crystal & symmetry & case & theory & remark & result \\
\hline
transition state of oxygen in-diffusion at the (111) surface of rhodium & - & O areal density 1.8 × 10¹⁴ cm⁻², lowest-energy subsurface site no deeper than 2.15 Å ↔ lowest-energy site at 2.15–4.3 Å depth & rev-vdW-DF2 & - & maximal displacement magnitude among host atoms 1.31 Å; lattice distortion energy of the host 3.34 eV \\
4H-SiC & P63mc & vacancy of Si, 4H polytype, charge -2, spin 1, on the quasi-cubic site of Si, about Cs symmetry, nucleus: Si with 4 C at 1.82 to 1.90 Å, 3.69 Å from the atom with the most spin, mean of 2 alike & DD-PBE0 on HSE06 geometries & not fully relaxed & spin-up minus spin-down electron count in the atom's Voronoi cell 0.008 electrons \\
cubic Cu & No. 225 & atomic nitrogen adsorbed on the (111) surface, close-packed B step (triangular riser) of the non-reconstructed (332) vicinal face, 11.7 Å terrace width, N line density 1 per 7.6 Å of step & RPBE on rescaled PBEsol geometries & not checked against measurements & terrace-to-step segregation energy (lowest-energy site on each, positive for enrichment at steps) 0.24 eV; ΔE$_{step}$ per unit step length (N, terrace → step) -31 meV/Å; log10 enrichment factor of the preferred step site over the preferred terrace site from dilute-limit Boltzmann statistics at 25 °C 4.0; log10 enrichment factor of the preferred step site over the preferred terrace site from dilute-limit Boltzmann statistics at 200 °C 2.5; log10 enrichment factor of the preferred step site over the preferred terrace site from dilute-limit Boltzmann statistics at 400 °C 1.8 \\
SiOCH model surface of methylated a-SiO$_2$ (2.8 Si-CH$_3$/nm², 1.4 OH/nm²) & - & reaction O-H* + RuCpEt(CO)2 → O-Ru(C5H5)(CO)2* + C2H6 (RuCpEt(CO)2 = dicarbonyl(cyclopentadienyl)(ethyl)ruthenium) at a full inhibitor layer of acetic acid (bound by AcOH + OH* → C2H3O2* + H2O; 0.7 per nm²), 1.45 nm² periodic slab model & ωB97M-V//r2SCAN+rVV10 & not checked against measurements; one patch of a glass that a learned potential made; the slab may have a lower form & transition-state energy relative to the separated reactants 1.62 eV; E$_a$ from the adsorbed state 2.25 eV; shift of the transition-state energy by the inhibitor, inhibited less uninhibited surface, each at its best site 0.88 eV; adsorbed-product state energy with respect to the isolated reactants -0.30 eV; overall reaction energy, separated reactants to separated products 0.01 eV \\
CH2F2 adsorbed on β-Si3N4(0001) with 6.0 NH2 and 6.0 NH per nm² & - & coverage 0.67 per nm², intact & r2SCAN+rVV10 & - & surface preparation energy (distortion to the adsorption geometry) 0.01 eV; deformation energy of the adsorbate 0.01 eV; interaction term of the adsorption energy, with adsorbate and surface in their deformed geometries -0.42 eV; ΔE$_c$,nl on adsorption (nonlocal dispersion term) -0.17 eV; ΔZPE of adsorption 0.03 eV; highest harmonic wavenumber of the adsorbate 3152 cm-1 \\
an O vacancy in a stack of monoclinic HfO2(010) between Pt(111) electrodes & - & 4.5 Å from the electrode's outer plane at interface 2, in the monoclinic HfO2, at a site bonded to 3 Hf, 9.4×10¹³ per cm² & HSE06 & one site in one model; run without spin & electron transfer to the electrode from the defect (QTAIM/Bader), number of electrons 0.91; d$_{min}$(Hf–Hf) across the vacancy 3.62 Å \\
Al(CH$_3$)Cl* dissociation into AlCl* and CH$_3$* on Co(0001) & - & - & optB88-vdW//rev-vdW-DF2 & the same calculation in rev-vdW-DF2 missed its lab check; no saddle, as the path falls straight to the products & proposed-path barrier height above the adsorbed initial state 0.31 eV \\
bare RuAl(110) & - & surface Al atom (bonded to 6 Ru and 3 Al, and to S of the adsorbate; level with the adsorbate-free surface's top heavy atom) beside intact adsorbed COS, coverage 1.00 per nm² & r2SCAN on r2SCAN+rVV10 geometries & at best metastable, as a reacted form is lower & Bader charge on Al in the ground state 1.91 e; atoms-in-molecules (AIM) charge on Al with the core vacancy present and its charge counted 0.59 e \\
MoF6···(CH3)2NNH2 reactant complex on the gas-phase protonolysis pathway to Mo(CH3N(CH3)NH)F5 + HF & - & in the singlet electronic state & ωB97M-V//ωB97X-D3(BJ) & not checked against measurements & enthalpy minus the summed enthalpies of the isolated reactants, all at 298 K -66.7 kJ mol⁻¹ \\
low-density a-InGaZnO$_4$ model with ρ = 4.75 g·cm⁻³ & - & Ga atom (with a share of the trapped electrons; neighbours O at 1.87, 1.88 and 1.89 Å; nearest metal In at 2.70 Å; 1.62 Å from the defect) at an O vacancy (charge 0; the missing O was bonded to 2 In and 1 Ga; nearest metals Ga at 1.6 Å, In at 1.8 Å, In at 2.4 Å, Ga at 3.4 Å and In at 3.6 Å) & r2SCAN & not checked against measurements; a learned potential made the glass; with the core hole its sign may differ & Ga 1s XPS binding energy shift (initial-state approximation) referenced to the mean of all Ga sites in the defect-free film 0.32 eV; initial-state Ga 1s core-level binding energy shift relative to the same atom in the defect-free structure 0.48 eV \\
Si(100)-(2×1):Cl with one Cl on each dimer atom & - & etch step (*Si)2(*SiCl)GeCl + Cl2(g) → (*Si)2GeCl2 + *SiCl2 (Cl2 breaking the Ge-Si dimer bond; Ge in place of the reacting Si atom), in-plane supercell area: 1.18 nm2 & r2SCAN+rVV10 & not checked against measurements & E$_{ads}$ before reaction (negative = bound) -0.17 eV; ΔE$_{rxn}$ (separated reactants → product) -1.36 eV; ΔE (separated reactants → product, best site) -1.45 eV \\
B-doped layered hexagonal GaN (4.17% of cation sites, layers held flat) & - & in-plane lattice fixed to that of wurtzite (0001) at +3% biaxial strain, one Ga$_{46}$B$_2$N$_{48}$ special quasirandom structure & LDA & not checked against measurements & ΔE relative to the wurtzite film 421.9 meV per formula unit \\
Ga$_2$O$_3$ in the amorphous phase & - & O atom (bonded to 3 Ga; 2.47 Å from the defect) at an O vacancy holding two H (charge 0; as two H on metals; the missing O was bonded to 3 Ga; nearest metals Ga at 1.6 Å, Ga at 1.8 Å, Ga at 2.7 Å, Ga at 2.8 Å and Ga at 3.4 Å) & r2SCAN & such values missed their lab check; a learned potential made the glass & ¹⁷O quadrupolar coupling constant C_Q 5.68 MHz; asymmetry parameter η of the electric field gradient tensor 0.39 \\
orthorhombic NbRh & No. 51 & - & PBEsol + Boltzmann transport & the same calculation in r2SCAN missed its lab check; the lattice has imaginary phonons at 295 K in one or more functionals; the mean free path is too short for Boltzmann transport to be reliable & electron-phonon resistivity at 373 K along [100] 62.4 uOhm cm; phonon-limited electrical resistivity along b at 373 K 39.6 uOhm cm; ρ$_c$(373 K), phonon-limited 32.0 uOhm cm; phonon-limited electrical resistivity at 373 K, averaged over directions 41.4 uOhm cm \\
the asymmetric 111° grain boundary (1 0 1)/(-5 -3 1) in MnP-type NiSi & - & - & RPBE & not checked against measurements & interfacial energy of the grain boundary 0.98 J/m^2 \\
amorphous multicomponent oxide with In, Ga and Zn cations in a mole ratio of 1:3:6 & - & O atom (bonded to 1 In, 1 Ga and 2 Zn; 3.05 Å from the defect) at an O vacancy (charge 0; the missing O was bonded to 1 In, 1 Ga and 1 Zn; nearest metals Ga at 1.7 Å, In at 1.8 Å, Zn at 2.5 Å, Zn at 3.3 Å and Zn at 3.5 Å) & HSE06 on r2SCAN geometries & such values missed their lab check; a learned potential made the glass & ¹⁷O quadrupolar coupling constant C_Q 4.92 MHz \\
reaction H2* → 2 H* on Ru(0001) precovered with 1.9 PhEt per nm² & - & 1.59 nm² cell, PhEt: ethylbenzene & harmonic transition-state theory on RPBE//rev-vdW-DF2 & - & log10 of the reverse rate coefficient in s⁻¹ per surface site at 300 °C, for unit coverages of the reacting species 2.3; base-10 logarithm of the reaction probability per incident gas molecule at 300 °C, if not blocked by the layer -3.3 \\
amorphous multicomponent oxide with In, Ga and Zn cations in a mole ratio of 2:3:1 & - & In atom (neighbours O at 2.11, 2.23, 2.23, 2.26, 2.29 and 2.33 Å; nearest metal Zn at 3.18 Å; 4.82 Å from the defect) at an O vacancy (charge +1; the missing O was bonded to 2 In and 2 Ga; nearest metals Ga at 1.9 Å, In at 2.0 Å, In at 2.6 Å, Ga at 2.7 Å and Zn at 3.0 Å) & HSE06 on r2SCAN geometries & a learned potential made the glass; this form is never the stable one in HSE06 & atomic s spin population ρ$_s$ in the PAW sphere 0.001 electrons; n$_p$↑ − n$_p$↓ within the atomic PAW sphere 0.000 electrons; n$_d$↑ − n$_d$↓ in the atom's PAW sphere 0.000 electrons \\
polar orthorhombic (Pca21) Hf$_{0.5}$Zr$_{0.5}$O$_2$ with Ba on 6.25% of the cation sites and compensating vacancies on 3.12% of the O sites & - & relaxed lattice parameters and positions (zero stress), one Hf$_{15}$Zr$_{15}$Ba$_2$O$_{62}$ SQS, no configurational averaging & PBEsol & not checked against measurements & ⟨ε$_∞$⟩ 5.26 \\
monoclinic ZrO$_2$($\bar{1}$11) hydroxylated to 4.5 bridged OH groups/nm² & - & surface Zr atom (bonded to 6 O, and to N of the adsorbate; 1.8 Å below the adsorbate-free surface's top heavy atom; one of 2 alike) beside reacted benzotriazole (split into C6H4N3 (on Zr) and H (on O)), adsorbed at an areal density of 0.75/nm² & PBEsol ΔSCF on r2SCAN+rVV10 geometries & its lab check passed, but had no case like this; its calibration, in a metal, may not carry over; other products may be lower; less sure for a transition metal in a compound & E$_B$(Zr 3d5/2) (adsorbate-free surface E$_{vac}$ = 0, calibrated to one experimental line) 185.80 eV \\
gaseous RuF2(OH) & - & name: difluoro(hydroxo)ruthenium & ωB97M-V//ωB97X-D3(BJ) & a ground state's spin is unsure & Ru 4d character of the added electron's orbital in the geometry-optimised anion 54 %; F 2p character of the added electron's orbital in the geometry-optimised anion 20 %; O 2p character of the added electron's orbital in the geometry-optimised anion 13 %; Ru 5s character of the added electron's orbital in the geometry-optimised anion 8 %; fraction of the excess-electron orbital not spanned by the occupied free-atom shells at the anion equilibrium geometry 4 %; RMS radius of the excess-electron orbital in the relaxed anion 1.6 Å \\
isolated neutral In–Hf atom pair & - & lowest electronic state found, unrestricted calculation & scalar-relativistic r2SCAN & - & expectation value of the total spin-squared operator S² at r = 1.5 Å 3.77; expectation value of the total spin-squared operator S² at r = 1.6 Å 3.78; expectation value of the total spin-squared operator S² at r = 1.8 Å 0.85; expectation value of the total spin-squared operator S² at r = 2 Å 1.27; expectation value of the total spin-squared operator S² at r = 2.2 Å 1.15; expectation value of the total spin-squared operator S² at r = 2.4 Å 4.10 \\
amorphous In-Ga-Zn oxide (In:Ga:Zn = 1:2:1) & - & O atom (bonded to 1 In and 2 Ga; 3.80 Å from the defect) at an O vacancy holding two H (charge +2; as one H on metal and a hydroxyl; the missing O was bonded to 1 Ga and 3 Zn; nearest metals Zn at 1.8 Å, Zn at 1.9 Å, Zn at 2.1 Å, Ga at 2.4 Å and In at 3.4 Å) & LAK on r2SCAN geometries & such values missed their lab check; a learned potential made the glass & ¹⁷O quadrupolar coupling constant C_Q 4.99 MHz \\
tBuOH adsorbed on bare monoclinic HfO2(-111) & - & undissociated, 0.76 molecules/nm² & RPBE-D3//r2SCAN+rVV10 & at best metastable, as a reacted form is lower in r2SCAN+rVV10 & ΔE$_{ads}$ (negative means binding) -1.35 eV \\
amorphous multicomponent oxide with In, Ga and Zn cations in a mole ratio of 3:1:1 & - & O atom (of a hydroxyl; neighbours In at 2.23 Å (which has 6 O), In at 2.31 Å (6 O), In at 2.32 Å (7 O); H at 0.981 Å; 0.98 Å from the defect) at interstitial H (charge -1; as a hydroxyl; nearest metals In at 2.5 Å, In at 2.6 Å, In at 2.7 Å, Zn at 2.8 Å and In at 2.8 Å) & HSE06 on r2SCAN geometries & such values missed their lab check; a learned potential made the glass; metals trap two of the electrons, and in HSE06 such forms are almost never as stable as charge +1; includes a lasting rearrangement of the glass & ¹⁷O quadrupolar coupling constant C_Q -4.76 MHz; asymmetry parameter η of the electric field gradient tensor 0.50 \\
zinc-blende AlAs & F-43m & C on As's site, charge -1, atom: As with 4 Al at 2.45 to 2.53 Å, 3.9 Å from the defect & HSE06 ΔSCF on r2SCAN geometries & such values missed their lab check & As 3d core-level shift relative to the perfect crystal -0.36 eV \\
amorphous multicomponent oxide with In, Ga and Zn cations in a mole ratio of 1:1:4 & - & Ga atom (bonded to 4 O; 3.85 Å from the defect) at interstitial H (charge -1; as a hydroxyl; nearest metals Ga at 2.5 Å, Zn at 2.7 Å, In at 2.8 Å, Ga at 3.4 Å and Zn at 3.6 Å) & LAK on r2SCAN geometries & such values missed their lab check; a learned potential made the glass; metals trap two of the electrons, and in HSE06 such forms are almost never as stable as charge +1; includes a lasting rearrangement of the glass & ⁷¹Ga quadrupolar coupling constant C_Q -16.5 MHz \\
cubic Al$_3$Sc & No. 221 & Si replacing Sc at an intrinsic superlattice stacking fault with (111) fault plane, one half-crystal displaced by 1/3[$\bar{1}$$\bar{1}$2] relative to the other & r2SCAN & not checked against measurements & segregation energy at the site closest to the fault plane (negative = bound) -0.418 eV; change in fault energy per 1% of sites, estimated for a dilute random solid solution -7.4 mJ/m² \\
gaseous TaO2⁻ & - & singlet, anion of: tantalum dioxide & ωB97X-D3(BJ) & - & Ta(center)–O(ligand) distance 1.748 Å; bond angle ∠(O–Ta–O) 110 deg \\
OH-terminated amorphous Al$_2$O$_3$ (7.2 OH nm⁻²) & - & reaction O-H* + GaCl3 → O-GaCl2* + HCl at a full inhibitor layer of (dimethylamino)trimethylsilane (bound by SiMe3(NMe2) + H* → SiC3H9* + C2H7N; 2.7 per nm²), less one molecule per cell,, 1.11 nm² periodic slab model & rev-vdW-DF2//r2SCAN+rVV10 & not checked against measurements; from a constrained structure, not a true saddle; one patch of a glass that a learned potential made; the slab has a lower form; the true top may be higher & transition-state energy relative to the separated reactants -0.73 eV; E$_a$ from the adsorbed state 1.19 eV; shift of the transition-state energy by the inhibitor, inhibited less uninhibited surface, each at its best site -0.07 eV \\
a-SiO$_2$ (1 OH per 6 Si, Si$_{36}$O$_{75}$H$_6$ supercell) & - & reaction Si-O + NH3 → Si-NH2 + H-O of one molecule with one Si-O bond, attack at the Si of one SiO4 unit, 1.62 Å bond picked for low final-state energy, leaving O shared by 2 Si with a bridging angle of 152° & rev-vdW-DF2 on r2SCAN+rVV10 geometries & barely checked against measurements; the glass is a bond-switching model; probably about 0.2 eV too low, to judge by coupled cluster on molecules & relative TS energy ΔE$_{TS}$ (w.r.t. the gas-phase reactant and guest-free glass) 0.59 eV; activation energy relative to the molecule's lowest-energy state next to the bond 1.35 eV \\
the gas-phase ion-pair formation e⁻ + MoOCl4 → MoCl4⁺ + O⁻ + e⁻ & - & - & CCSD(T)//ωB97X-D3(BJ) & not checked against measurements; some of this molecule's thresholds have a large triples correction & thermodynamic threshold energy at 0 K 12.23 eV \\